DFT results

Q: What does r2SCAN on r2SCAN+rVV10 geometries give for intact adsorbed RuCp2 on amorphous SiO2 with 4.1 OH per nm² (coverage 0.69 per nm²) (remark: one small patch, and a learned potential made the glass; the surface is metastable, as it has a lower form)?
A: The change in the vacuum energy level from the adsorbate-free to the adsorbate-covered surface is -0.31 eV.

Q: What does rev-vdW-DF2 give for c-C(CHCH2)CHCHCHCH on CoAl(110) with mixed Al/Co termination?
A: The shortest interfacial C–Co bond, adsorbate C to surface Co is 2.08 Å, the shortest interfacial C–Al bond, adsorbate C to surface Al is 2.24 Å and the d_max(C-C) within the adsorbate is 1.50 Å.

Task: estimate the B3LYP-D4/C-PCM result for the second intermediate in the aqueous cleavage of the Si-N bond of SiF3-N(SiH3)2 (a cluster model of silicon nitride) by HF with H3PO4 (3 further explicit waters, etchant at 1 mol/L, its parts already together, associative path; at this point: adduct).
Answer: Si–N(leaving group) distance 1.939 Å

Task: estimate the r2SCAN with HSE06 band edges result for Au at the Hf position in ordered Hf0.5Zr0.5O2 (Cmmm) (under the most favourable growth conditions for the dopant, Δμ_Au = 0 eV and Δμ_Hf = -9.21 eV relative to the elemental phases) (remark: the host itself is unstable; the chemical potentials are unsure; not checked against measurements).
Answer: charge-state +1 formation energy (EF at the VB maximum) 1.56 eV, charge-state 0 formation energy (EF at the VB maximum) 3.33 eV, charge-state -1 formation energy (EF at the VB maximum) 5.13 eV, charge-state -2 formation energy (EF at the VB maximum) 7.88 eV, charge-state -3 formation energy (EF at the VB maximum) 11.19 eV and formation energy (EF = Eg/2) 2.48 eV

Task: estimate the LAK on r2SCAN geometries result for an O vacancy (charge +1; the missing O was bonded to 3 In and 1 Ga; nearest metals In at 1.9 Å, Ga at 2.2 Å, In at 2.7 Å, In at 3.4 Å and In at 3.6 Å) in amorphous InGaZnO_x (In/Ga/Zn molar ratio 2/1/1) (remark: not checked against measurements; a learned potential made the glass; this form is never the stable one in HSE06).
Answer: In, Ga and H hyperfine-induced ESR width (SD of the full spectrum about its centre) 198.2 mT, standard deviation of the complete electron paramagnetic resonance line shape from hyperfine coupling to all indium, gallium and hydrogen nuclei but the single largest contributor 26.4 mT and normalized participation ratio of the spin density (~170-atom cell) 0.055

Task: estimate the B2GP-PLYP-D3(BJ)//ωB97X-D3(BJ) result for the gas-phase DEA pathway from Zr(SH)2 to the fragment anion SH⁻ and its neutral counterpart Zr(SH) (remark: not checked against measurements; a ground state's spin is unsure).
Answer: thermochemical onset at 0 K 2.02 eV

Task: estimate the ωB97M-V//ωB97X-D3(BJ) result for the gas-phase dissociative ionization e⁻ + RhCp(chd) → RhCp⁺ + chd + 2 e⁻ (chd: 1,3-cyclohexadiene) (remark: not checked against measurements).
Answer: thermochemical onset at 0 K 9.68 eV

Q: What does DFT (r2SCAN) give for InCa2N (Cmcm) (r2SCAN cell and atomic positions, with b > c > a)?
A: The G/A (ballistic) across (001) is 0.208 ×10¹⁵ S/m², the G/A (ballistic) across (100) is 0.337 ×10¹⁵ S/m², the G/A (ballistic) across (010) is 0.0298 ×10¹⁵ S/m², the G/A (ballistic) across (110) is 0.332 ×10¹⁵ S/m², the G/A (ballistic) across (101) is 0.316 ×10¹⁵ S/m² and the G/A (ballistic) across (011) is 0.204 ×10¹⁵ S/m².

Q: What does DFT (PBEsol) give for off-center Cl on the Si site in CaSi (Cmcm) (remark: not checked against measurements)?
A: The ΔEf relative to the most stable Cl site (Ca-rich limit set by E_f = 0 for a native defect) is 0.00 eV, the ΔEf relative to the most stable Cl site (Si-rich limit set by E_f = 0 for a native defect) is 0.72 eV and the ΔEf relative to the most stable Cl site (midpoint chemical potentials) is 0.00 eV.

Task: estimate the scalar-relativistic MP2 result for the Mo + Re system (two neutral atoms in free space) (lowest electronic state found, relative to the separated-atom limit) (remark: not checked against measurements).
Answer: interaction energy ΔE_int at 0.4 Å 7220.2 eV, interaction energy ΔE_int at 0.45 Å 5042.0 eV, interaction energy ΔE_int at 0.5 Å 3547.4 eV, interaction energy ΔE_int at 0.6 Å 1883.7 eV, interaction energy ΔE_int at 0.7 Å 1075.8 eV and interaction energy ΔE_int at 0.8 Å 629.6 eV

Q: What does HSE06 (partly with r2SCAN force constants) + T-matrix and Boltzmann transport give for N at the O position in β-Ga2O3 (orientation-averaged, 1 × 10²⁶ m⁻³ uncharged defects, 1 unpaired electron each, on triply coordinated O sites with two tetrahedral Ga neighbors) (remark: the same calculation in r2SCAN missed its lab check; leaves out scattering by the defect's spin or reorientation)?
A: The phonon thermal conductivity at 300 K with mean free paths limited to 20 nm by boundary scattering is 5.53 W/mK, the phonon thermal conductivity at 300 K with mean free paths limited to 100 nm by boundary scattering is 8.88 W/mK and the phonon thermal conductivity at 300 K with mean free paths limited to 1000 nm by boundary scattering is 13.3 W/mK.

Q: What does RPBE give for Ti at the (21-31) twin interface of hcp Ru (solute concentration at the boundary of 1 atom/0.93 nm²) (remark: only its sign in r2SCAN was checked against measurements)?
A: The effect of solute on work of separation, per solute atom, Rice-Wang (positive = cohesion-enhancing, negative = embrittling), ground-state solute site on either fracture surface is -0.32 eV.